Simulation summary

compound  symmetry  system  method  remark  result
monoclinic HfO2  P21/c  As on Hf's site, charge +1, no free-carrier scattering, averaged over directions  HSE06 (partly with r2SCAN force constants) + T-matrix and Boltzmann transport  the same calculation in r2SCAN missed its lab check on dopants that give free carriers; the defect's scattering is probably a little low; the host's anharmonic force constants fit less well than usual  defect concentration n_d that lowers κ_L by 10% at 300 K 5.7e+19 cm⁻³; defect concentration n_d that lowers κ_L by 50% at 300 K 9.5e+20 cm⁻³
F⁻-mediated splitting of TaO(OH)2-OTaO(OH)2 (Ta2O5 model cluster) at its Ta–O bond under aqueous conditions  -  1 additional explicit water molecule(s), 1 M etchant, pathway starting with coordination of the new group to the metal  ωB97M-V/SMD//B3LYP-D4  this method missed its lab check; includes the metal's uptake of water; the metal may hold too few waters; with so few waters the separated reactants lie too high, so the etchant seems too reactive; forms with a further bridge, which can be much lower, were left out  electronic energy of the entrance-channel complex relative to the separated-reactant asymptote -95.6 kJ mol⁻¹; electronic energy of transition state 1 (tantalum–fluorine bond formation) referenced to the infinitely separated reactants -94.0 kJ mol⁻¹; ΔE_elec (separated reactants → INT, bond intact, new metal-bound group other than H2O) -161.7 kJ mol⁻¹; E_el(TS2, Ta–O cleavage) − E_el(separated reactants) -113.0 kJ mol⁻¹; electronic energy change from the isolated reactants to the product complex -119.6 kJ mol⁻¹